harmonic transition-state theory on r²SCAN+rVV10//rev-vdW-DF2 gives the reaction Ru(CH3CH)* → Ru* + CH3CH* on Ru(0001) (remark: the same calculation in rev-vdW-DF2 missed its lab check on barriers) a lg(k_fwd/s⁻¹) at 200 °C of 9.2, a lg(k_fwd/s⁻¹) at 300 °C of 9.9, a lg(k_fwd/s⁻¹) at 400 °C of 10.3 and a log10 of the reverse rate constant in s⁻¹ at 300 °C, per site at unit coverages of 8.0.